First-principles data

Task: estimate the LC-ωPBE-D3(BJ)/SMD//B3LYP-D4 result for H3PO4-assisted hydrolysis of the Si–N bond in the SiCN cluster model Si(CH3)3-NHSiH3 in aqueous solution (3 further explicit waters, etchant at 1 mol/L, direct path with no adduct) (remark: this method missed its lab check; the change with temperature is unreliable; ωB97M-V's Si-N barriers are far below those from measured etch rates).
Answer: log10 k (Eyring, per bond, k in s⁻¹, 80 °C, 1 M etchant) 4.2 and log10 k (Eyring, per bond, k in s⁻¹, 160 °C, 1 M etchant) 4.0

Q: What does transition-state theory on HSE06-D3(BJ)//r²SCAN+rVV10 give for tetrakis(dimethylamido)hafnium adsorbed on a full inhibitor layer of butylphosphonic acid (bound by BuPO3H2 + OH* → PC4H10O3* + H2O; 5.4 per nm²), less one molecule per cell, on amorphous Al2O3 with 7.2 OH per 100 Å² of surface (1.11 nm² cell, gas at 10 Pa) (remark: not checked against measurements; one patch of a glass that a learned potential made; the reference layer relaxed to a lower form; the slab has a lower form; with estimated vibrations)?
A: The lg θ_eq for molecular adsorption at 250 °C, with no reactions considered is -7.6.

Q: What does HSE06 on r²SCAN geometries give for an O atom (bonded to 2 In and 1 Zn; 3.64 Å from the defect) at an O vacancy holding one H (charge +1; as H on metal; the missing O was bonded to 2 In and 1 Zn; nearest metals In at 1.9 Å, In at 2.2 Å, Zn at 3.0 Å, Ga at 3.2 Å and In at 3.7 Å) in amorphous indium gallium zinc oxide with an atomic ratio of In:Ga:Zn = 3:1:1 (remark: such values missed their lab check; a learned potential made the glass; includes a lasting rearrangement of the glass)?
A: The nuclear quadrupole coupling constant C_Q of ¹⁷O is 4.75 MHz.

Task: estimate the optB88-vdW//rev-vdW-DF2 result for the surface reaction CH3C(O)CHC(CH2)O* + O* ⟶ CH2C(O)CHC(CH2)O* + OH* on the Mo(321) slab (remark: not checked against measurements).
Answer: reaction energy for separately adsorbed reactants and products 0.42 eV

Q: What does r²SCAN-D4//ωB97X-D3(BJ) give for the product complex of the gas-phase abstraction MoH2Cp2 + H → MoHCp2 + H2 (doublet) (remark: not checked against measurements)?
A: The relative enthalpy at 298 K (vs. separated reactants) is -148.5 kJ mol⁻¹.

Q: What does rev-vdW-DF2 give for a 2-atom rhodium nucleus on the clean InP(110) surface (lowest form found, including any reaction with the surface) (remark: the same calculation in r2SCAN+rVV10 missed its lab check; an atom lies within the surface; it reacts with the surface, and a lower structure may well be missing)?
A: The per-atom dissociation energy of the supported cluster into isolated adatoms is 1.26 eV, the excess energy per atom relative to the bulk metal is 0.18 eV and the E_b/n relative to isolated gas-phase atoms (positive = bound) is 5.93 eV.

Task: estimate the PBEsol result for half-Heusler MgCuSn (r2SCAN structure).
Answer: areal ballistic conductance for transport normal to the (001) plane 0.705 ×10¹⁵ S/m², areal ballistic conductance for transport normal to the (110) plane 0.686 ×10¹⁵ S/m² and areal ballistic conductance for transport normal to the (111) plane 0.712 ×10¹⁵ S/m²

Task: estimate the CCSD(T)//ωB97X-D3(BJ) result for the gas-phase ion-pair formation e⁻ + MoHF4 → MoF4⁺ + H⁻ + e⁻ (remark: not checked against measurements).
Answer: thermodynamic threshold energy at 0 K 10.62 eV